First-principles data

With GFN1-xTB (tight binding), we obtain for In3BP4 in Pmm2 a highest zone-centre vibration of the computed cell of 612.6 cm⁻¹. Calculations on F_{C} in MAX-phase Ti₂GaC (1 in every 8 substituted) with PBEsol (remark: doubtful) yield a substitution energy of -1.15 eV. With PBEsol+DMFT, we obtain for the MnPdS₂ (112̄0) surface in R3̄m (6.2 Å thick layer) a largest lasting moment of a d shell in the paramagnet of 3.879 μB and a largest instantaneous moment of a d shell of 4.007 μB. Calculations on Pd2AgTe4 in I41/amd with HSE06 yield a density of states within about 0.4 eV of the Fermi level of 0.452 states/eV per atom. Calculations on neutral Pᵢ in B₄P₂AsSb in P4̄m2 (32 atoms per supercell) with r2SCAN yield a largest shift of a host atom of 0.925 Å. With HSE06, we obtain for Zr_{Hf} in Hf₂S (dihafnium sulfide) in P3̄m1 (1 in every 18 substituted) a substitution energy of -0.18 eV. With LDA, we obtain for the (100) surface of Tm2Au2In in P4/mbm (3.9 Å film) a density of states within about 0.2 eV of the Fermi level of 7.241 states/eV per atom, a spin polarisation near the Fermi level of -90.56 % and a largest spin moment on one atom of 1.191 μB. Calculations on the Y₂Ni₂Te (112̄0) surface in P6̄m2 (6.0 Å thick layer) with r2SCAN yield a mean distance to the nearest neighbour of 2.633 Å, a distance between the film's outermost nuclei of 4.532 Å and a shortest distance between two atoms of 2.216 Å. With SCAN+rVV10, we obtain for Ca substituting for Rb in RbTe in Pbam (1 in 16) a net spin moment of the cell of 1 μB and a largest spin moment on one atom of 0.118 μB. Calculations on V₂RhPt₃ in Pmm2 with HSE06 yield a calculated band gap of 0.00 eV. With HSE06, we obtain for the AgAl (100) surface in C2/m (4.1 Å thick layer) a calculated band gap of 0.00 eV. Calculations on the Ti₄MoC₄ (001) surface in I4/m (4.3 Å thick layer) with r2SCAN yield a density of states within about 0.2 eV of the Fermi level of 0.245 states/eV per atom. With LDA, we obtain for Sn₂TiS₄TeSe in Cm a density of states within about 0.4 eV of the Fermi level of 0.222 states/eV per atom. With vdW-DF3-opt2, we obtain for the Ba₂SrS₃ (001) surface in Immm (13.2 Å thick layer) an electron affinity of 2.04 eV. With PET-MAD-S 1.6 (machine-learned potential), we obtain for the (100) surface of Mo2Rh2Pt5 in C2/m (8.2 Å film) a surface energy of 2.27 J/m2. With SOGGA, we obtain for Sn₃PbSi₂ in I4̄m2 a volume of 29.9 Å³/atom.